DFT results

## Ba3ZnRuIrO9 (P-3m1)
r2SCAN meta-GGA results
average QTAIM atomic volume of Ba: 21.9 Å3
average QTAIM atomic volume of Zn: 8.3 Å3
average QTAIM atomic volume of Ru: 9.7 Å3
average QTAIM atomic volume of Ir: 11.1 Å3
average QTAIM atomic volume of O: 12.3 Å3